First-principles data

r2SCAN run on tetragonal CdZn2Se3 in I-4m2, Ag at the Cd position, 1 in 5 (remark: doubtful: the moment doesn't fit the electron count, so bands are partly filled on this k-mesh) finished: net spin magnetic moment per cell = 0.852 μ_B, highest spin moment of any atom = 0.114 μ_B
PET-OMAD-S (machine-learned potential) run on monoclinic Sr3Cu2Ga7(1 0 0) surface in C2/m, 4.6 Å film finished: surface energy σ = 0.7 J m⁻²
PBEsol run on orthorhombic Ti3Nb13 in Amm2, Sn at the Nb position (site 3 of 7), 1 in 26 finished: substitutional energy = -0.8 eV
HSE03+SOC run on Pt4CuSn in C2/m, (100) surface, 4.4 Å film finished: work function = 5.1 eV
HSE06 run on monoclinic Ba2Mg2ScBi4 in C2/m finished: DOS near EF (about ±0.2 eV) = 0.175 states/eV per atom
r2SCAN run on MnCoGa2 in P4/mmm, Ni substituting for Co, 1 in 8 (remark: doubtful) finished: substitutional energy = -0.5 eV
LDA run on tetragonal Ag2HgO4 in I4_1/a, Zn at the Ag position, 1 in 8 finished: net spin magnetic moment per cell = 0.985 μ_B, highest spin moment of any atom = 0.211 μ_B
r2SCAN+rVV10 run on tetragonal VPt14Ni in P4/mmm, neutral vacant Pt site (site 5 of 5), 32-atom cell finished: DOS near EF (about ±0.4 eV) = 1.088 states/eV per atom, DOS spin polarization near EF = 4.45 %, net spin magnetic moment per cell = 5.306 μ_B, highest spin moment of any atom = 1.215 μ_B